Computed values

crystal & space group & system & experimental value & method & remark & E_form [eV per atom] \\
\hline
Ga2AlSe2S & - & 2D sheet & - & PBE & - & -0.67 \\
Al9MoNbTaTi4 & No. 47 & - & - & MACE-MPA-0 (machine-learned potential) & - & -0.36 \\
Mg4ZnS5 & C2/m & - & - & PBE & - & -1.24 \\
Al3NiRu & No. 107 & - & - & r2SCAN & - & -0.66 \\
AlYSc2Si4O14 & No. 5 & - & - & r2SCAN & - & -3.35 \\
BiPbBaSbS6 & No. 8 & - & - & PET-MAD-S 1.6 (machine-learned potential) & - & -0.75 \\
GeSb2Te4 & R3m & - & GeSb2Te4 (phase not stated): formation enthalpy -92 kJ/mol & LAK & doubtful: it includes the strain energy of another functional's geometry & -0.01 \\
SnMgGe2O4 & - & 2D sheet & - & MACE-MPA-0 (machine-learned potential) & - & -1.51 \\